When a surface O atom (bonded to 2 Hf, and to Al of the adsorbate; level with the adsorbate-free surface's top heavy atom) beside intact adsorbed AlCl3 on bare m-HfO₂(-111) surface (adsorption density 0.76 nm⁻²) is calculated with PBEsol ΔSCF on r²SCAN+rVV10 geometries (remark: its lab check passed, but had no case like this), the O 1s binding energy (referenced to the vacuum level of the adsorbate-free surface, calibrated to one measured line) is 535.71 eV and the ΔBE(O 1s) vs. the substrate peak is 0.06 eV.
We ran HSE06 ΔSCF on r²SCAN+rVV10 geometries on a surface O atom (bonded to 3 Al, and to Hf of the adsorbate; 1.3 Å below the adsorbate-free surface's top heavy atom) beside intact adsorbed HfCl4 on α-Al₂O₃(1-102) after hydroxylation, with 4.1 OH/nm² in terminal and 4.1 OH/nm² in bridging positions (adsorption density 0.82 nm⁻²) (remark: its lab check passed, but had no case like this; a bond of the surface opens) and found that its O 1s binding energy (referenced to the vacuum level of the adsorbate-free surface, calibrated to one measured line) is 535.22 eV and its ΔBE(O 1s) vs. the substrate peak is -0.53 eV.
We ran r²SCAN ΔSCF on r²SCAN+rVV10 geometries on a surface O atom (bonded to Si, and to Si of the adsorbate; 0.3 Å below the adsorbate-free surface's top heavy atom) beside the adsorbed product of the step O-SiHMe2* + O3 → O-SiMe2(OOOH)* (earlier: SiH2Me2 binds at O-H and loses H as H2) on α-cristobalite SiO2(101) with 4.9 single silanols per nm² (coverage 0.61 per nm²) (remark: its lab check passed, but had no case like this; the product may have lower forms) and found that its O 1s binding energy (referenced to the vacuum level of the adsorbate-free surface, calibrated to one measured line) is 537.67 eV, its ΔBE(O 1s) vs. the substrate peak is -0.30 eV, its O 1s CLS in the initial-state approximation, relative to the substrate peak is -0.21 eV and its ΔBE_final(O 1s) vs. substrate peak is -0.09 eV.
We ran HSE06 ΔSCF on r²SCAN+rVV10 geometries on a surface O atom (bonded to H and Zn, and to Cl of the adsorbate; donating an H bond to O; 0.5 Å above the adsorbate-free surface's top heavy atom) beside intact adsorbed ClF3 on ZnO(0001) (wurtzite, hydroxylated, 5.6 bridging OH/nm²) (adsorption density 0.92 nm⁻²) (remark: its lab check passed, but had no case like this; the slab has an unscreened polarization field; partly dissociated, with a bond stretched by over 18%; the slab's own field lowers the top's lines by roughly 0.2 eV against the substrate's; at best metastable, as a reacted form is lower; a bond of the surface opens) and found that its O 1s binding energy (referenced to the vacuum level of the adsorbate-free surface, calibrated to one measured line) is 535.39 eV and its ΔBE(O 1s) vs. the substrate peak is 2.28 eV.
We ran PBEsol ΔSCF on r²SCAN+rVV10 geometries on a surface O atom (bonded to H and Zr, and to Ta of the adsorbate; 0.8 Å above the adsorbate-free surface's top heavy atom) beside intact adsorbed Ta(NMe2)5 on hydroxylated monoclinic ZrO₂(-111) surface (4.5 bridging OH/nm²) (adsorption density 0.75 nm⁻²) (remark: its lab check passed, but had no case like this; at best metastable, as a reacted form is lower; a bond of the surface opens) and found that its O 1s binding energy (referenced to the vacuum level of the adsorbate-free surface, calibrated to one measured line) is 535.47 eV and its ΔBE(O 1s) vs. the substrate peak is 0.64 eV.
We ran PBEsol ΔSCF on r²SCAN+rVV10 geometries on an O atom (in a molecule with no bond to the surface; bonded to H and C; accepting an H bond from N, donating an H bond to N) of intact adsorbed EtOH on amorphous Si₃N₄ slab terminated by NH₂ (4.3 nm⁻²) and NH (4.3 nm⁻²) (adsorption density 0.86 nm⁻²) (remark: its lab check passed, but had no case like this; one small patch, and a learned potential made the glass; the surface is metastable, as it has a lower form) and found that its O 1s binding energy (referenced to the vacuum level of the adsorbate-free surface, calibrated to one measured line) is 536.40 eV.
When a surface O atom (bonded to Ti, and to Si of the adsorbate; accepting an H bond from O; 0.1 Å above the adsorbate-free surface's top heavy atom) beside the adsorbed product of the step O-H* + SiH2(NEt2)2 → O-SiH2(NEt2)* + HNEt2 on hydroxylated anatase TiO₂(001) at a terminal OH coverage of 4.7 nm⁻² (adsorption density 0.78 nm⁻²) is calculated with r²SCAN ΔSCF on r²SCAN+rVV10 geometries (remark: its lab check passed, but had no case like this; the real surface's full reconstruction is left out; the product may have lower forms), the O 1s binding energy (referenced to the vacuum level of the adsorbate-free surface, calibrated to one measured line) is 536.28 eV, the ΔBE(O 1s) vs. the substrate peak is 0.63 eV, the O 1s CLS in the initial-state approximation, relative to the substrate peak is -0.18 eV and the ΔBE_final(O 1s) vs. substrate peak is 0.81 eV.